HSE gives a Cuᵢ× center in cubic Al1 Ga6 In1 N8 (F4̄3m) (cell size N_atoms = 32) (remark: doubtful) a net spin magnetic moment per cell of 0.250 μ_B and a max. atomic spin moment ms of 0.012 μ_B.

HSE predicts that I substituting for S in a sheet of GaSF (1 in 12) (remark: doubtful) has a net spin magnetic moment per cell of 1 μ_B.

DFT-LDA predicts that a V_As× center (site 3 of 3) in orthorhombic Al6 As5 P1 (C222) (cell size N_atoms = 48) (remark: doubtful) has a net spin magnetic moment per cell of 0.477 μ_B and a max. atomic spin moment ms of 0.016 μ_B.

LAK gives a neutral C interstitial in SnSi6C7 (R3) (28-atom cell) a net spin magnetic moment per cell of 2 μ_B and a max. atomic spin moment ms of 0.402 μ_B.

GGA-PBEsol predicts that a Pt_Sc center in 3R-ScCuO₂ (1 out of 7) has a net spin magnetic moment per cell of 0.999 μ_B and a max. atomic spin moment ms of 0.535 μ_B.

r2SCAN+rVV10 predicts that a P_O center (site 2 of 3) in thortveitite-type scandium pyrogermanate (1 out of 21) has a net spin magnetic moment per cell of 1 μ_B and a max. atomic spin moment ms of 0.387 μ_B.

GGA-PBEsol gives Te substituting for I (next to 2 In, 3 Rb and 1 Tl) in Rb2TlInI4 (P2/m) (1 in 16) a net spin magnetic moment per cell of 1 μ_B and a max. atomic spin moment ms of 0.223 μ_B.

r²SCAN predicts that a H_O center in wurtzite beryllia (1 out of 36) has a net spin magnetic moment per cell of 1 μ_B and a max. atomic spin moment ms of 0.078 μ_B.